Computed values

[a fit to the RPA's screening (on r2SCAN's bands)] PdMg2O4 (space group Imma): screening parameter μ = 1.36 Å⁻¹
[HSE06] PbRbF3 (space group Pnma): calculated energy band gap = 4.58 eV
[r2SCAN] Al4CoSr (space group Pmma), (1 0 2) surface plane, no spin: surface energy γ = 1.19 J m⁻²
[r2SCAN+rVV10] W2NiLa6O13Cl5 (space group P-1): volume per atom = 15.3 Å³/atom
[r2SCAN+rVV10] KB5C (space group P31): incompressibility = 158 GPa
[r2SCAN] TaFeSn (space group F-43m): density ρ = 10.89 g/cm3, signed distance to the hull of all other phases (positive above) = 113 meV per atom, E_coh per atom = 5.24 eV/atom, density of states at the Fermi level = 0.34 per eV per atom
[r2SCAN] MoPtN2 (space group P-6m2): density ρ = 11.45 g/cm3, E_coh per atom = 5.46 eV/atom, density of states at the Fermi level = 0.675 per eV per atom
[r2SCAN+rVV10] Ag2Ca5Sb (space group I4/mcm): G = 18 GPa, modulus of elasticity = 47 GPa
[r2SCAN] Zn3Ga7Ge3N13 (space group P63): magnetization M = 0.00 μB per atom
[r2SCAN] SnZr4B2N2 (space group R3m): volume per atom = 13.7 Å³/atom
[HSE06] Ga18La6Ca5O6SeS36 (space group P1): magnetization M = 0.00 μB per atom
[r2SCAN] NbCo4Te4 (space group I4/m): maximum on-site magnetic moment = 1.91 μ_B, magnetization = 0.00 T, absolute value of the spin polarization at EF = 0.00 %, lowest energy among non-FM spin configurations, referenced to FM = -19 meV per magnetic atom